[HSE06] (110) Rh2AgSi surface (P4/mmm, no. 123), film thickness 4.0 Å: density of states within about 0.2 eV of the Fermi energy = 0.438 states/eV per atom
[TASK] HfZr2S3Se3 (Cm): calculated Eg = 1.40 eV
[LDA] anti-K2NiF4-type K4OBr2, V_O^{0} center, 35-site supercell, all Δμ = 0 relative to the elemental phases (remark: doubtful: it includes the strain energy of another functional's geometry): defect formation energy = 4.47 eV
[WC] YInI6, V_I^{0} center in a sheet, supercell of 32 atoms: conduction band minimum below the vacuum level = 4.72 eV